DFT results

AlRu2Lu3 in #123 / PBEsol+DMFT / maximum dynamically screened moment of a d shell in the paramagnetic state 0.052 Bohr magnetons / largest instantaneous d-shell moment m_inst 1.442 Bohr magnetons / mass enhancement factor 1.064
ZrAu3NaTe4 in #215, neutral Au antisite on the Na site (AuNa), calculated in a cell of 36 atoms / HSE06+SOC / theoretical largest spacing between adjacent energy levels near the Fermi level 1.286 eV / theoretical gap between the highest occupied and lowest unoccupied levels 1.286 eV
ZnMgSr in #187 / DFT-PBEsol / cell length a 4.831 Å / lattice constant c 4.167 Å / D_calc 3.496 g/cm3 / mean nearest-neighbour (NN) spacing 3.020 Å / minimum interatomic distance 2.789 Å
PdZrSb in #62, neutral Zr antisite on the Pd site (ZrPd), 24-atom cell, chemical potentials of the pure elements / optB88-vdW (remark: doubtful: it includes the strain energy of another functional's geometry) / formation energy E_f 1.2 eV
Zr12HfMg3 in #123, Ca incorporated on the Mg sublattice (CaMg) (site 1 of 2), 1 in every 6 substituted / PET-MAD-S 1.6 (machine-learned potential) / substitution energy E_sub 1.2 eV
CaPtH4 in Immm / DFT-PBEsol / mh* (harmonic average over directions) 0.447 m_e / modulus of rigidity (Hill average) 19.83 GPa / VRH-averaged elastic modulus E 52.51 GPa / Hill-averaged Poisson ratio 0.324 / longitudinal acoustic velocity (polycrystalline average) 3.457 km s⁻¹
AlAgAu2 in #123, (110) face, 6.6 Å thick layer / DFT-PBEsol / work function φ 4.7 eV
Pt2YB2C in #139, neutral C self-interstitial (C_{i}), 30-atom cell, chemical potentials of the pure elements / PET-MAD-S 1.6 (machine-learned potential) / formation energy E_f 3.0 eV